Relaxed structures from a DFT study of C on Ge's site at the 90° Shockley partial in Ge (Fd-3m)

They can include metastable forms and reference structures, such as a clean host or a free molecule. Learned potentials proposed many of the starting structures, and made any amorphous part.

The defect in the dipole's cell (CGe575, charge +2), relaxed in r2SCAN:
576
Lattice="19.6666 -19.7399 -0.006 21.9507 19.7399 -0.0039 0 0 16.0607" pbc="T T T"
Ge 24.117 -13.537 0.042
Ge 19.493 -12.737 0.04
Ge 26.388 -12.654 0.029
Ge 12.454 -10.284 0.037
Ge 19.458 -10.271 -0.005
Ge 14.792 -9.45 0
Ge 32.076 6.048 0.046
Ge 27.419 9.454 -0.001
Ge 22.75 10.281 -0.006
Ge 29.757 10.288 0.034
Ge 15.83 12.705 0.03
Ge 22.715 12.747 0.041
Ge 18.101 13.566 0.041
Ge 21.942 -16.846 0.105
Ge 17.289 -16.021 0.096
Ge 17.18 -13.558 0.051
Ge 7.802 -6.947 0.059
Ge 10.133 -6.042 0.053
Ge 10.121 -3.519 0.076
Ge 32.859 -3.155 0.059
Ge 5.277 -2.869 0.12
Ge 36.932 2.876 0.109
Ge 9.041 3.033 0.12
Ge 32.083 3.525 0.064
Ge 4.549 3.741 0.106
Ge 34.407 6.951 0.051
Ge 25.029 13.565 0.052
Ge 17.987 16.021 0.099
Ge 24.917 16.029 0.099
Ge 20.262 16.865 0.106
Ge 39.624 -0.411 0.201
Ge 2.589 0.427 0.208
Ge 4.941 -0.407 0.274
Ge 37.271 0.417 0.269
Ge 32.677 -0.712 0.503
Ge 9.486 0.655 0.553
Ge 30.334 -0.711 1.438
Ge 11.863 0.671 1.493
Ge 30.027 -3.158 1.576
Ge 27.661 -3.763 1.814
Ge 16.446 -0.409 1.762
Ge 23.401 -0.401 1.821
Ge 18.807 0.414 1.823
Ge 25.76 0.424 1.756
Ge 29.777 -10.207 1.931
Ge 25.222 -6.988 1.936
Ge 32.06 -6.994 1.879
Ge 20.661 -6.162 1.94
Ge 27.52 -6.189 1.906
Ge 20.781 -3.696 1.9
Ge 13.732 -3.628 1.901
Ge 16.134 -2.861 1.892
Ge 23.114 -2.856 1.886
Ge 19.101 2.869 1.886
Ge 26.076 2.873 1.887
Ge 12.307 3.053 1.863
Ge 28.478 3.634 1.895
Ge 21.433 3.708 1.895
Ge 14.618 3.765 1.874
Ge 14.676 6.208 1.917
Ge 21.548 6.173 1.942
Ge 16.98 7 1.938
Ge 10.123 7.117 1.934
Ge 12.413 10.309 1.904
Ge 22.954 -12.731 2.042
Ge 15.965 -10.275 2.012
Ge 22.916 -10.273 1.992
Ge 18.295 -9.456 1.997
Ge 11.289 -9.424 2.046
Ge 25.208 -9.431 1.978
Ge 18.331 -6.986 1.953
Ge 11.305 -6.914 2.048
Ge 34.356 -6.24 2.039
Ge 13.663 -6.115 1.961
Ge 34.198 -3.815 2.037
Ge 28.548 6.119 1.96
Ge 7.851 6.269 2.047
Ge 30.906 6.917 2.042
Ge 23.878 6.995 1.95
Ge 17.002 9.448 1.981
Ge 30.921 9.428 2.043
Ge 23.913 9.463 1.998
Ge 19.294 10.285 1.994
Ge 26.243 10.277 2.012
Ge 19.253 12.744 2.042
Ge 18.477 -16.848 2.111
Ge 20.772 -16.02 2.104
Ge 13.662 -13.597 2.067
Ge 20.659 -13.559 2.053
Ge 15.988 -12.752 2.052
Ge 6.592 -6.147 2.072
Ge 6.509 -3.671 2.114
Ge 36.446 -2.891 2.069
Ge 8.829 -2.767 2.124
Ge 33.372 2.741 2.095
Ge 5.691 2.901 2.124
Ge 35.69 3.663 2.098
Ge 7.913 3.834 2.114
Ge 26.218 12.752 2.054
Ge 21.548 13.57 2.054
Ge 21.428 16.031 2.104
Ge 23.725 16.856 2.115
Ge 1.471 -0.415 2.209
Ge 40.74 0.426 2.201
Ge 36.141 -0.438 2.288
Ge 6.053 0.446 2.304
Ge 33.747 0.281 2.443
Ge 8.432 -0.324 2.49
Ge 12.928 -0.31 3.575
Ge 29.288 0.268 3.551
Ge 26.887 -0.422 3.732
Ge 15.325 0.43 3.746
Ge 30.941 -3.919 3.793
Ge 26.61 -2.87 3.834
Ge 19.93 -0.415 3.837
Ge 22.282 0.427 3.835
Ge 28.628 -9.434 3.942
Ge 28.634 -7.016 3.919
Ge 30.952 -6.313 3.921
Ge 24.119 -6.144 3.938
Ge 17.286 -3.693 3.908
Ge 24.27 -3.685 3.873
Ge 19.647 -2.873 3.903
Ge 12.562 -2.761 3.902
Ge 29.659 2.734 3.874
Ge 15.669 2.879 3.874
Ge 22.569 2.884 3.901
Ge 17.989 3.696 3.896
Ge 24.928 3.705 3.901
Ge 11.258 3.941 3.894
Ge 18.095 6.159 3.942
Ge 11.26 6.345 3.931
Ge 13.568 7.072 3.916
Ge 13.562 9.502 3.924
Ge 26.372 -12.685 4.044
Ge 19.461 -10.271 4.009
Ge 26.338 -10.25 3.992
Ge 14.792 -9.451 4.015
Ge 21.773 -9.445 3.994
Ge 14.824 -6.964 3.973
Ge 21.807 -6.98 3.952
Ge 17.176 -6.163 3.956
Ge 25.034 6.173 3.954
Ge 20.406 6.993 3.953
Ge 27.388 6.968 3.971
Ge 20.438 9.458 3.998
Ge 27.419 9.454 4.016
Ge 15.867 10.27 3.989
Ge 22.75 10.281 4.01
Ge 15.835 12.703 4.043
Ge 21.935 -16.854 4.12
Ge 17.284 -16.024 4.108
Ge 17.179 -13.559 4.065
Ge 24.102 -13.555 4.057
Ge 19.493 -12.738 4.054
Ge 12.454 -10.286 4.051
Ge 7.802 -6.947 4.075
Ge 10.133 -6.043 4.069
Ge 10.121 -3.52 4.092
Ge 33.157 -3.031 4.107
Ge 5.276 -2.87 4.135
Ge 36.925 2.873 4.119
Ge 9.04 3.036 4.134
Ge 32.093 3.507 4.069
Ge 4.542 3.728 4.121
Ge 32.078 6.035 4.057
Ge 34.407 6.948 4.065
Ge 29.757 10.288 4.05
Ge 22.715 12.747 4.056
Ge 18.101 13.571 4.053
Ge 25.028 13.563 4.068
Ge 17.949 16.025 4.085
Ge 24.917 16.028 4.114
Ge 20.236 16.86 4.106
Ge 39.613 -0.413 4.209
Ge 2.586 0.421 4.223
Ge 4.941 -0.408 4.288
Ge 37.257 0.411 4.274
Ge 32.719 -0.654 4.553
Ge 9.486 0.657 4.567
Ge 30.349 -0.669 5.505
Ge 11.862 0.673 5.507
Ge 29.907 -3.05 5.827
Ge 16.448 -0.406 5.78
Ge 23.411 -0.404 5.833
Ge 18.81 0.413 5.84
Ge 25.771 0.416 5.769
Ge 29.772 -10.219 5.948
Ge 32.084 -7.082 5.943
Ge 27.531 -6.184 5.924
Ge 20.802 -3.696 5.905
Ge 27.598 -3.745 5.884
Ge 13.734 -3.628 5.918
Ge 16.139 -2.859 5.911
Ge 23.145 -2.86 5.884
Ge 19.102 2.869 5.903
Ge 26.083 2.865 5.899
Ge 12.307 3.056 5.877
Ge 28.49 3.612 5.899
Ge 21.435 3.706 5.912
Ge 14.616 3.773 5.883
Ge 14.672 6.218 5.923
Ge 15.969 -10.271 6.027
Ge 22.914 -10.273 6.009
Ge 18.298 -9.453 6.011
Ge 25.206 -9.433 5.995
Ge 18.336 -6.984 5.968
Ge 25.231 -6.986 5.952
Ge 20.667 -6.161 5.955
Ge 13.663 -6.115 5.976
Ge 28.554 6.103 5.967
Ge 21.548 6.172 5.959
Ge 16.979 7.001 5.951
Ge 23.878 6.993 5.967
Ge 10.119 7.107 5.952
Ge 16.998 9.448 5.994
Ge 23.912 9.462 6.014
Ge 12.429 10.246 5.952
Ge 19.29 10.287 6.007
Ge 26.243 10.273 6.03
Ge 18.473 -16.85 6.125
Ge 20.769 -16.022 6.118
Ge 13.667 -13.589 6.083
Ge 20.656 -13.561 6.069
Ge 15.992 -12.747 6.067
Ge 22.952 -12.733 6.057
Ge 11.29 -9.426 6.06
Ge 11.305 -6.915 6.063
Ge 34.359 -6.248 6.05
Ge 6.59 -6.148 6.088
Ge 34.286 -3.818 6.106
Ge 6.505 -3.671 6.13
Ge 36.508 -2.888 6.122
Ge 8.826 -2.768 6.139
Ge 33.38 2.77 6.124
Ge 5.687 2.897 6.14
Ge 35.699 3.675 6.115
Ge 7.911 3.828 6.13
Ge 7.847 6.26 6.064
Ge 30.909 6.91 6.053
Ge 30.923 9.423 6.056
Ge 19.252 12.748 6.056
Ge 26.217 12.75 6.071
Ge 21.547 13.57 6.068
Ge 21.415 16.031 6.109
Ge 23.716 16.854 6.124
Ge 1.465 -0.418 6.222
Ge 40.733 0.423 6.211
Ge 36.154 -0.436 6.312
Ge 6.051 0.443 6.321
Ge 8.432 -0.324 6.505
Ge 33.776 0.329 6.488
Ge 12.926 -0.308 7.589
Ge 29.288 0.306 7.596
Ge 26.889 -0.416 7.757
Ge 15.322 0.438 7.76
Ge 28.628 -7.022 7.94
Ge 30.944 -6.318 7.938
Ge 30.944 -3.92 7.908
Ge 17.302 -3.693 7.922
Ge 24.236 -3.684 7.913
Ge 19.671 -2.875 7.917
Ge 26.553 -2.86 7.888
Ge 12.56 -2.76 7.915
Ge 19.938 -0.416 7.852
Ge 22.292 0.422 7.851
Ge 29.656 2.757 7.91
Ge 15.663 2.891 7.889
Ge 22.575 2.879 7.916
Ge 17.986 3.699 7.911
Ge 24.936 3.698 7.916
Ge 11.257 3.937 7.911
Ge 11.259 6.339 7.949
Ge 13.575 7.044 7.945
Ge 19.46 -10.271 8.025
Ge 26.336 -10.252 8.008
Ge 14.794 -9.449 8.03
Ge 21.771 -9.446 8.011
Ge 28.627 -9.44 7.958
Ge 14.827 -6.962 7.988
Ge 21.809 -6.981 7.968
Ge 17.18 -6.163 7.97
Ge 24.12 -6.145 7.955
Ge 18.091 6.16 7.957
Ge 25.038 6.167 7.969
Ge 27.395 6.949 7.987
Ge 20.402 6.996 7.967
Ge 27.422 9.441 8.031
Ge 13.575 9.462 7.964
Ge 20.434 9.461 8.013
Ge 15.869 10.264 8.007
Ge 22.747 10.282 8.024
Ge 21.932 -16.856 8.135
Ge 17.287 -16.023 8.125
Ge 17.18 -13.558 8.081
Ge 24.1 -13.557 8.072
Ge 19.493 -12.738 8.07
Ge 26.369 -12.688 8.06
Ge 12.456 -10.284 8.067
Ge 7.802 -6.95 8.089
Ge 10.133 -6.044 8.083
Ge 10.12 -3.52 8.106
Ge 33.163 -3.021 8.126
Ge 36.928 2.876 8.138
Ge 32.092 3.522 8.095
Ge 4.539 3.726 8.136
Ge 32.079 6.044 8.076
Ge 34.409 6.951 8.081
Ge 29.758 10.283 8.064
Ge 15.837 12.7 8.057
Ge 22.712 12.749 8.071
Ge 18.105 13.568 8.071
Ge 25.026 13.565 8.082
Ge 17.993 16.024 8.127
Ge 24.904 16.029 8.129
Ge 20.266 16.862 8.136
Ge 5.268 -2.871 8.15
Ge 39.622 -0.413 8.229
Ge 2.581 0.419 8.237
Ge 9.04 3.032 8.15
Ge 4.936 -0.409 8.304
Ge 37.269 0.415 8.294
Ge 32.724 -0.646 8.57
Ge 9.486 0.654 8.584
Ge 30.354 -0.672 9.536
Ge 11.862 0.672 9.524
Ge 16.447 -0.406 9.79
Ge 25.776 0.415 9.796
Ge 27.532 -6.182 9.947
Ge 20.804 -3.695 9.938
Ge 27.6 -3.743 9.91
Ge 13.734 -3.628 9.929
Ge 29.911 -3.046 9.937
Ge 16.138 -2.859 9.918
Ge 23.148 -2.86 9.933
Ge 23.415 -0.404 9.856
Ge 18.808 0.414 9.85
Ge 19.102 2.869 9.915
Ge 26.085 2.864 9.922
Ge 12.306 3.055 9.895
Ge 28.494 3.602 9.941
Ge 21.435 3.707 9.922
Ge 14.615 3.773 9.911
Ge 15.97 -10.27 10.043
Ge 22.914 -10.272 10.025
Ge 29.772 -10.218 9.966
Ge 18.299 -9.453 10.028
Ge 25.206 -9.432 10.01
Ge 32.085 -7.083 9.955
Ge 18.337 -6.983 9.984
Ge 25.232 -6.985 9.97
Ge 20.668 -6.16 9.972
Ge 13.663 -6.115 9.99
Ge 28.556 6.098 9.997
Ge 14.67 6.219 9.961
Ge 21.548 6.173 9.97
Ge 16.978 6.999 9.97
Ge 23.878 6.994 9.978
Ge 10.119 7.107 9.968
Ge 16.998 9.446 10.013
Ge 23.912 9.463 10.026
Ge 12.429 10.245 9.971
Ge 19.29 10.287 10.027
Ge 26.243 10.274 10.039
Ge 18.474 -16.849 10.143
Ge 20.769 -16.021 10.135
Ge 13.668 -13.588 10.099
Ge 20.657 -13.56 10.085
Ge 15.993 -12.746 10.083
Ge 22.953 -12.732 10.073
Ge 11.29 -9.426 10.076
Ge 11.305 -6.914 10.078
Ge 34.36 -6.25 10.063
Ge 6.591 -6.148 10.102
Ge 34.291 -3.819 10.117
Ge 6.505 -3.671 10.142
Ge 36.512 -2.888 10.142
Ge 33.381 2.772 10.145
Ge 35.7 3.676 10.133
Ge 7.911 3.827 10.146
Ge 7.847 6.26 10.08
Ge 30.909 6.912 10.074
Ge 30.922 9.424 10.074
Ge 19.252 12.748 10.076
Ge 26.217 12.751 10.082
Ge 21.547 13.57 10.086
Ge 21.415 16.03 10.146
Ge 8.826 -2.768 10.153
Ge 1.467 -0.418 10.241
Ge 40.737 0.424 10.232
Ge 5.687 2.897 10.155
Ge 23.716 16.853 10.151
Ge 36.159 -0.434 10.328
Ge 6.049 0.443 10.334
Ge 8.43 -0.324 10.521
Ge 33.78 0.33 10.506
Ge 12.928 -0.31 11.604
Ge 29.312 0.247 11.658
Ge 26.898 -0.421 11.784
Ge 15.325 0.43 11.775
Ge 17.285 -3.693 11.934
Ge 19.646 -2.872 11.929
Ge 26.617 -2.866 11.945
Ge 12.562 -2.761 11.929
Ge 19.929 -0.414 11.865
Ge 22.281 0.428 11.862
Ge 15.669 2.879 11.905
Ge 22.569 2.884 11.929
Ge 17.988 3.697 11.925
Ge 24.929 3.705 11.93
Ge 11.258 3.941 11.928
Ge 19.462 -10.27 12.041
Ge 26.339 -10.249 12.023
Ge 14.792 -9.45 12.045
Ge 21.775 -9.444 12.028
Ge 28.628 -9.433 11.975
Ge 14.824 -6.963 12.002
Ge 21.809 -6.979 11.985
Ge 28.635 -7.015 11.962
Ge 30.954 -6.317 11.954
Ge 17.176 -6.163 11.984
Ge 24.122 -6.143 11.973
Ge 30.95 -3.923 12.024
Ge 24.276 -3.684 11.954
Ge 29.665 2.722 11.951
Ge 18.094 6.159 11.973
Ge 25.035 6.173 11.983
Ge 11.259 6.344 11.967
Ge 20.405 6.993 11.982
Ge 27.388 6.968 11.998
Ge 13.566 7.074 11.975
Ge 13.559 9.505 12.008
Ge 20.438 9.458 12.028
Ge 27.419 9.454 12.043
Ge 15.867 10.265 12.025
Ge 22.75 10.281 12.039
Ge 17.287 -16.022 12.142
Ge 17.181 -13.557 12.097
Ge 24.103 -13.555 12.088
Ge 19.494 -12.737 12.086
Ge 26.372 -12.685 12.076
Ge 12.454 -10.285 12.082
Ge 7.802 -6.947 12.104
Ge 10.133 -6.043 12.098
Ge 10.121 -3.52 12.12
Ge 33.174 -3.027 12.139
Ge 32.092 3.515 12.119
Ge 32.078 6.04 12.094
Ge 34.408 6.95 12.097
Ge 29.757 10.288 12.079
Ge 15.838 12.696 12.07
Ge 22.714 12.747 12.087
Ge 18.101 13.57 12.091
Ge 25.028 13.564 12.097
Ge 24.917 16.029 12.145
Ge 21.935 -16.854 12.151
Ge 5.276 -2.87 12.166
Ge 39.62 -0.412 12.248
Ge 36.928 2.875 12.157
Ge 9.04 3.035 12.166
Ge 4.542 3.729 12.152
Ge 17.951 16.025 12.17
Ge 20.238 16.86 12.166
Ge 4.94 -0.408 12.32
Ge 2.585 0.422 12.254
Ge 37.268 0.414 12.314
Ge 32.738 -0.651 12.587
Ge 9.486 0.656 12.598
Ge 11.863 0.671 13.538
Ge 30.385 -0.752 13.617
Ge 16.446 -0.409 13.807
Ge 25.759 0.422 13.803
Ge 20.78 -3.696 13.941
Ge 13.732 -3.628 13.946
Ge 16.134 -2.861 13.937
Ge 23.113 -2.856 13.928
Ge 23.4 -0.401 13.865
Ge 18.807 0.414 13.867
Ge 19.101 2.869 13.931
Ge 26.078 2.871 13.933
Ge 12.307 3.053 13.909
Ge 28.48 3.635 13.939
Ge 21.433 3.708 13.939
Ge 14.618 3.765 13.919
Ge 22.919 -10.27 14.042
Ge 29.775 -10.208 13.983
Ge 18.296 -9.454 14.042
Ge 25.211 -9.427 14.027
Ge 18.332 -6.985 13.998
Ge 25.229 -6.983 13.985
Ge 32.053 -6.988 14.025
Ge 20.661 -6.161 13.985
Ge 27.528 -6.178 13.966
Ge 13.663 -6.115 14.006
Ge 27.683 -3.748 13.984
Ge 28.548 6.12 14.001
Ge 14.676 6.208 13.965
Ge 21.548 6.173 13.987
Ge 16.98 7 13.985
Ge 23.878 6.996 13.995
Ge 10.122 7.115 13.986
Ge 17.002 9.448 14.029
Ge 23.913 9.464 14.043
Ge 12.408 10.314 14.023
Ge 19.294 10.284 14.04
Ge 20.773 -16.019 14.15
Ge 13.666 -13.591 14.115
Ge 20.66 -13.558 14.101
Ge 15.991 -12.748 14.098
Ge 22.956 -12.729 14.089
Ge 15.967 -10.272 14.058
Ge 11.289 -9.424 14.091
Ge 11.305 -6.914 14.093
Ge 34.36 -6.255 14.072
Ge 6.592 -6.147 14.118
Ge 7.851 6.268 14.097
Ge 30.906 6.918 14.086
Ge 30.922 9.428 14.088
Ge 26.243 10.277 14.056
Ge 19.253 12.744 14.09
Ge 26.218 12.752 14.099
Ge 21.548 13.57 14.101
Ge 18.478 -16.847 14.158
Ge 34.213 -3.837 14.169
Ge 6.508 -3.67 14.159
Ge 30.063 -3.173 14.206
Ge 36.448 -2.891 14.195
Ge 8.829 -2.767 14.168
Ge 40.74 0.427 14.246
Ge 33.38 2.763 14.167
Ge 5.69 2.901 14.17
Ge 35.698 3.672 14.151
Ge 7.913 3.833 14.162
Ge 21.429 16.031 14.152
Ge 23.726 16.857 14.161
Ge 1.471 -0.415 14.257
Ge 36.157 -0.431 14.349
Ge 6.052 0.446 14.351
Ge 8.432 -0.323 14.536
Ge 33.781 0.317 14.53
Ge 12.927 -0.31 15.62
Ge 29.27 0.331 15.611
Ge 26.876 -0.416 15.785
Ge 15.325 0.43 15.791
Ge 24.216 -3.684 15.941
Ge 19.647 -2.873 15.946
Ge 26.531 -2.864 15.918
Ge 12.561 -2.761 15.946
Ge 19.928 -0.415 15.882
Ge 22.279 0.428 15.879
Ge 29.645 2.775 15.941
Ge 15.668 2.879 15.92
Ge 22.568 2.884 15.945
Ge 17.988 3.697 15.941
Ge 24.927 3.707 15.945
Ge 11.259 3.938 15.941
Ge 26.372 -10.206 16.038
Ge 21.77 -9.446 16.041
Ge 28.674 -9.37 15.989
Ge 14.824 -6.963 16.018
Ge 21.802 -6.982 15.998
Ge 28.691 -6.929 15.971
Ge 17.176 -6.164 16
Ge 24.111 -6.145 15.985
Ge 30.949 -5.948 15.973
C 30.962 -3.905 15.965
Ge 17.286 -3.694 15.952
Ge 18.095 6.159 15.988
Ge 25.034 6.174 15.999
Ge 11.261 6.34 15.979
Ge 20.405 6.994 15.998
Ge 27.388 6.968 16.015
Ge 13.573 7.051 15.975
Ge 13.573 9.474 15.994
Ge 20.439 9.458 16.044
Ge 15.87 10.27 16.039
